DFT results

AlInO₃ [R3m], ε_biax = -1.5% in the (101̄0) plane / r²SCAN+rVV10 / computed min. direct gap 2.929 eV